- TaZrSi2O8 (Amm2), at 1.5 GPa: DFT (PBE) cell volume per atom 11.4 Å3/atom